We ran DFT-r2SCAN on tetragonal ScHfInGa [P4mm, No. 99] and found that its electrons per atom (filled shells, Sc 3d) is 1.9, its band centre from the Fermi level (filled shells, Sc 3d) is -1.52 eV, its electrons per atom (filled shells, Hf 5d) is 3.1, its band centre from the Fermi level (filled shells, Hf 5d) is -1.97 eV, its electrons per atom (filled shells, In 5s) is 1.1 and its band centre from the Fermi level (filled shells, In 5s) is -6.15 eV.